Crystal	System	Theory	Remark	Result
amorphous Al3O3N	reaction Al-O + NH3 → Al-NH2 + H-O of one molecule with one Al-O bond, at one 1.78 Å bond picked for a low transition state and for a low product, with the attacked Al bonded to 4 O and 1 N, and the leaving O to 3 Al at angles of 131° and 134° to the bond	PBE0-D3(BJ) on r2SCAN+rVV10 geometries	a learned potential made the glass	calculated gamma-point energy gap of the simulation cell before exposure to the molecule 5.47 eV; calculated Γ–Γ gap of the periodic cell at the reactant-complex geometry 5.54 eV
SnO2(110) (rutile), hydroxylated, with 4.7 terminal OH/nm² and 4.7 bridging OH/nm²	F atom (in C2F3O2; bonded to C; one of 3 alike) of the adsorbed product of the step OH* + CF3COOH → O2CCF3* + H2O, 0.78 nm⁻² coverage	HSE06 ΔSCF on r2SCAN+rVV10 geometries	its lab check passed, but had no case like this; the product may have lower forms	EB(F 1s) (adsorbate-free surface E_vac = 0, calibrated to one experimental line) 693.10 eV
additional S atom in a-Ti35Al15N50	averaged over structural models, ZPE neglected	RPBE on rescaled r2SCAN geometries	not checked against measurements; a site's energy may be too low, if the glass itself settled; the glass itself settled at a saddle, which makes this unsure; a most stable site has a host atom moved to another place, and a lower one may have been missed; an unconverged hop may be higher; the glass itself settled at a site, which makes this unsure; one hop may have a higher saddle; for H in metallic glasses such barriers are mostly above the measured ones; a learned potential made the glass	diffusion activation energy 4.16 eV
the gas-phase ligand exchange TaH(CH3O)4 + SiH4 → TaH2(CH3O)3 + SiH3OCH3	-	r2SCAN-D4//ωB97X-D3(BJ)	not checked against measurements; the saddle lies below the separated products	activation enthalpy at 298 K relative to the separated reactants on the singlet surface 35.2 kJ mol⁻¹
rhombohedral lanthanum aluminate	point defect Cu(Al), total magnetic moment 2 μB for q = 0 and 1 μB for q = -1	HSE06 hybrid DFT	such values missed their lab check	reorganisation energy λ for q = 0, starting at the q = -1 equilibrium geometry 1.01 eV; Huang-Rhys parameter for charge state 0, from the relaxed geometry of charge state -1 23; ħω_eff, charge state q = 0, along the 0/-1 configuration coordinate 36 meV; reorganisation energy λ for q = -1, starting at the q = 0 equilibrium geometry 1.09 eV; Huang-Rhys parameter for charge state -1, from the relaxed geometry of charge state 0 25; ħω_eff, charge state q = -1, along the 0/-1 configuration coordinate 37 meV
β-Si3N4(0001) surface terminated with 6.0 F and 6.0 NH per nm²	reaction Si* + F* + C2H6(g) → Si(C2H5)* + HF(g) at a top Si atom (originally bonded to 3 N and 1 F), in-plane supercell area: 1.50 nm2	RPBE//r2SCAN+rVV10	not checked against measurements	reaction energy of the ligand uptake step 1.92 eV
the gas-phase protolysis WH2Cp2 + CH3SH → WH2(CH3S)Cp + CpH	-	transition-state theory with Eckart tunneling on r2SCAN-D4//ωB97X-D3(BJ)	the same calculation in ωB97M-V missed its lab check on rates; part of the path wasn't followed, so the barrier may be higher	log10 k at 100 °C (high-pressure limit, k in cm³ molecule⁻¹ s⁻¹) -30.3; log10 k at 200 °C (high-pressure limit, k in cm³ molecule⁻¹ s⁻¹) -27.0; log10 k at 300 °C (high-pressure limit, k in cm³ molecule⁻¹ s⁻¹) -24.8; log10 k at 400 °C (high-pressure limit, k in cm³ molecule⁻¹ s⁻¹) -23.3
a-HfO2 (6.7 OH/nm²)	band of the antisymmetric Hf-O stretch of OH bonded to two Hf (the higher in wavenumber of 2 such; one mode per cell) at the reacting site after the step O-HfCl3* + H2O → O-HfCl2(OH)* + HCl (earlier: HfCl4 binds at O-H and loses Cl as HCl), slab model with a cell area of 1.2 nm²	rev-vdW-DF2	such values missed their lab check in r2SCAN+rVV10; one small patch, and a learned potential made the glass; the product may have lower forms; less sure, as it couples to atoms that were held	ω_harm 594 cm-1